First-principles data

With r²SCAN, we obtain for monoclinic TiHfTaGe₆ (space group #3) an average distance from Ta to its 10 nearest neighbors of 2.811 angstrom and an average distance from Hf to its 10 nearest neighbors of 2.824 angstrom.